DFT results

compound, space group, case, theory, median mean free path (MFP) of heat-conducting phonons [nm], median speed of heat-carrying phonons [km/s], median phonon scattering time for heat-carrying modes [ps]
Fe₂GeO₄ (iron orthogermanate), "I4₁/a, tetragonal", at 300 K, r2SCAN+U, 45, 3.4, 13
Ba₂TiSe₄, "P2₁/m, monoclinic", at 300 K, r2SCAN+rVV10, 13, 1.8, 6.8
CuCrTeO₆, "P4₂nm, tetragonal", at 300 K, DFT (r2SCAN), 39, 3.7, 9.1
CaMg2Al2N4, Cm, at 600 K, DFT (r2SCAN), 14, 4.5, 3.1
Cs₃(B₁₂H₁₂)Cl, "R3̄m, rhombohedral", at 300 K, DFT (r2SCAN), 13, 1.6, 8.8
SrMg₂N₂, "P3̄m1, trigonal", at 300 K, DFT (r2SCAN), 45, 4.0, 11
Ru(TeO₃)₂, "P2₁/c, monoclinic", at 600 K, DFT (r2SCAN), 18, 2.1, 7.6
SrCa3F8, Pm-3m, at 600 K, DFT (r2SCAN), 6.8, 3.1, 1.9